At the HSE06 hybrid DFT level, In substituting for P near the pseudomorphic In0.5Ga0.5As/InP(001) interface (5.2 Å from interface 1 on the InP side, site with 4 In neighbors) (remark: one site in one model) shows a total spin magnetisation in charge state +2 of 0.00 μB, a minimum bond length at the In atom (In–In bond), charge state +2 of 2.723 Å and a q_IAO(In), charge state +2 of 0.12 e.

At the HSE06 hybrid DFT level, oxygen vacancy near the interface of silicon (001) with HfSiO4 (amorphous HfSiO4 side, 7.1 Å from Si/HfSiO4 interface 1 at the upper Si(001) face, site with 2 Hf and 1 Si as bonded neighbors) (remark: one site in one model) shows a total spin magnetisation in charge state +2 of 0.00 μB and a nearest Hf–Hf spacing across the vacancy for q = +2 of 3.40 Å.

According to HSE06 hybrid DFT, a Ga dangling bond with three N back-bonds where Ge replaces the Ga, near the Si3N4/Al0.25Ga0.75N interface on the polar faces (0.6 Å into Al0.25Ga0.75N from its metal-face (0001) plane, which forms interface 1 with Si3N4) (remark: one site in one model) has a total spin magnetisation in charge state -1 of 1 μB, a minimum bond length at the Ge atom (Ge–N bond), charge state -1 of 2.041 Å, a q_IAO(Ge), charge state -1 of 0.62 e and a peak single-atom spin from Hirshfeld population analysis, on Si, in the -1 charge state of 0.42 μB.

At the HSE06 hybrid DFT level, N on Si's site with added H near the interface of HfO2 on Si(001) (2.1 Å into the Si from interface 1, the upper (001) face of Si against HfO2) (remark: one site in one model) shows a total spin magnetisation in charge state 0 of 0.00 μB.

According to HSE06 hybrid DFT, a vacant Si site near the interface of SiO2 on 4H-SiC(1-100) (0.2 Å from interface 2 inside the 4H-SiC, coordinated by 3 C and 1 O) (remark: one site in one model; the defect moves or rebonds away from this site) has a total spin magnetisation in charge state +2 of 0.00 μB and a min. O-C distance across vacancy (charge state +2) of 1.32 Å.

According to RPBE-D3(0) on r2SCAN+rVV10 geometries, one B atom on free-standing monolayer 1H-WS2 with two S vacancies, one in each face and as close as they can be (at the transition state for passing through) (remark: bonds of the sheet break open) has a magnetic moment from the integrated net spin density of 1 μB.

According to HSE06 hybrid DFT, Nb on W's site beside Cl on S's site in free-standing monolayer 2H-WS2 (remark: such sites, shapes and spins missed their lab check) has a total magnetic moment (spin only) in charge state 0 of 0.0 μB, a nearest-neighbor distance of the Nb atom (to S) in the 0 charge state of 2.43 Å, a q_Bader(Nb), charge state 0 of 1.67 e, a nearest-neighbor distance of the Cl atom (to W) in the 0 charge state of 2.46 Å, a q_Bader(Cl), charge state 0 of -0.56 e and a total magnetic moment (spin only) in charge state -1 of 1 μB.

According to HSE06 hybrid DFT, nitrogen substituting for oxygen near the interface of amorphous Al2O3 on amorphous In3GaZn2O8 (a-Al2O3 side, 0.2 Å from interface 1, site with 3 Al nearest neighbors) (remark: one site in one model) has a total spin magnetisation in charge state 0 of 1 μB, a minimum bond length at the N atom (N–Al bond), charge state 0 of 1.840 Å, a q_IAO(N), charge state 0 of -0.78 e and a peak single-atom spin from Hirshfeld population analysis, on N, in the 0 charge state of 0.72 μB.

According to HSE06 hybrid DFT, the H-decorated V_N near the interface between Si3N4 and the polar GaN surfaces (3.9 Å into the GaN from its (0001) gallium-face interface with Si3N4 (interface 1)) (remark: one site in one model) has a total spin magnetisation in charge state +1 of 1 μB, a minimum bond length at the H atom (H–Ga bond), charge state +1 of 1.683 Å, a q_IAO(H), charge state +1 of -0.14 e and a peak single-atom spin from Hirshfeld population analysis, on Ga, in the +1 charge state of 0.23 μB.

According to HSE06 hybrid DFT, gallium vacancy near the heterointerface of pseudomorphic Al0.5Ga0.5N grown on GaN(0001) (d = 4.1 Å from interface 1 into Al0.5Ga0.5N, the Ga face (0001) of GaN against Al0.5Ga0.5N, 4-fold N coordination) (remark: one site in one model) has a total spin magnetisation in charge state 0 of 3 μB, a nearest N–N spacing across the vacancy for q = 0 of 3.47 Å and a peak single-atom spin from Hirshfeld population analysis, on N, in the 0 charge state of 0.63 μB.

According to HSE06 hybrid DFT, a near-interface V_In at the cation-terminated In0.5Ga0.5As(001)/Al2O3 interface (3.3 Å into the In0.5Ga0.5As from interface 2, the lower cation-terminated (001) face of In0.5Ga0.5As against Al2O3, at a site bonded to 4 As) (remark: one site in one model; the defect moves or rebonds away from this site) has a total spin magnetisation in charge state +2 of 1 μB, a nearest As–As spacing across the vacancy for q = +2 of 2.49 Å and a peak single-atom spin from Hirshfeld population analysis, on As, in the +2 charge state of 0.26 μB.

According to HSE06+D3(BJ), the oxygen interstitial (O_i) in the vicinity of the monolayer MoS2/a-SiO2 interface (depth 7.8 Å in amorphous SiO2 measured from interface 2, bonds to 1 O and 1 Si in the 0 charge state and to 2 Si in the -2 state) (remark: one site in one model) has a total spin magnetisation in charge state 0 of 0.00 μB, a minimum bond length at the O atom (O–O bond), charge state 0 of 1.459 Å and a q_IAO(O), charge state 0 of -0.47 e.

At the HSE06 hybrid DFT level, a Si vacancy with added H near the interface of amorphous SiO2 on amorphous InGaZnO4 (1.8 Å into the amorphous SiO2 from interface 1) (remark: one site in one model; the passivant doesn't stay bonded at the defect; the defect moves or rebonds away from this site) shows a total spin magnetisation in charge state -2 of 1 μB, a minimum bond length at the H atom (H–O bond), charge state -2 of 0.971 Å, a q_IAO(H), charge state -2 of 0.41 e and a peak single-atom spin from Hirshfeld population analysis, on O, in the -2 charge state of 0.69 μB.

At the HSE06 hybrid DFT level, interstitial O near the interface of SiO2 on Si0.75Ge0.25(001) strained to Si (0.8 Å deep in Si0.75Ge0.25 from interface 2, bonded to 2 Si in the 0 charge state and to 2 Si in the -2 state) (remark: one site in one model) shows a total spin magnetisation in charge state 0 of 0.00 μB, a minimum bond length at the O atom (O–Si bond), charge state 0 of 1.613 Å and a q_IAO(O), charge state 0 of -0.91 e.

According to HSE06 hybrid DFT, C on O's site with added F near the interface of amorphous Al2O3 on amorphous InGaZnO4 (1.2 Å into the amorphous InGaZnO4 from interface 1) (remark: one site in one model; its depth differs with its charge) has a total spin magnetisation in charge state +5 of 0.00 μB.

According to HSE06 hybrid DFT, niobium adatom on a free-standing trigonal-prismatic (2H) WSe2 monolayer (remark: the same atoms are lower as another defect; such sites, shapes and spins missed their lab check) has a total magnetic moment (spin only) in charge state +2 of 3 μB, a nearest-neighbor distance of the Nb atom (to Se) in the +2 charge state of 2.59 Å, a height of the Nb atom above the outermost atomic plane (q = +2) of 1.71 Å, a q_Bader(Nb), charge state +2 of 1.20 e, a total magnetic moment (spin only) in charge state +1 of 4 μB and a nearest-neighbor distance of the Nb atom (to Se) in the +1 charge state of 2.60 Å.

According to HSE06 hybrid DFT, a Si dangling bond (backed by two Si and one O) with added Cl near the interface of SiO2 on Si(001) (1.3 Å into the Si from interface 1) (remark: one site in one model) has a total spin magnetisation in charge state 0 of 0.00 μB, a minimum bond length at the Cl atom (Cl–Si bond), charge state 0 of 2.043 Å and a q_IAO(Cl), charge state 0 of -0.27 e.

At the HSE06 hybrid DFT level, the nitrogen-vacancy–hydrogen complex near the interface of Al2O3-capped GaN(0001) (1.5 Å into the GaN from its (0001) gallium-face interface with Al2O3 (interface 1)) (remark: one site in one model) shows a total spin magnetisation in charge state +1 of 1 μB, a minimum bond length at the H atom (H–Ga bond), charge state +1 of 1.715 Å, a q_IAO(H), charge state +1 of -0.16 e and a peak single-atom spin from Hirshfeld population analysis, on Ga, in the +1 charge state of 0.24 μB.

According to HSE06 hybrid DFT, interstitial hydrogen near the interface between Si4O5N2 and Si(001) (1.3 Å into Si, measured from interface 1, 1 N bonds (q = +1), 1 Si bonds (q = -1)) (remark: one site in one model) has a total spin magnetisation in charge state -1 of 0.00 μB, a minimum bond length at the H atom (H–Si bond), charge state -1 of 1.518 Å and a q_IAO(H), charge state -1 of -0.19 e.